Calculated properties

Task: estimate the HISS result for the SnMgNa2Se4(100) surface (space group I-4) (thickness t = 6.9 Å).
Answer: calculated band gap Eg 3.10 eV

Task: estimate the HSE06 result for the Ni4NbP2(001) surface (space group P42/mnm) (thickness t = 5.3 Å).
Answer: calculated band gap Eg 0.00 eV

Task: estimate the r²SCAN result for the Rh2B(010) surface (space group Pnma) (thickness t = 3.8 Å).
Answer: calculated band gap Eg 0.00 eV

Q: What does vdW-DF3-opt2 give for Pt8Ge (space group I4/mmm)?
A: The calculated band gap Eg is 0.00 eV.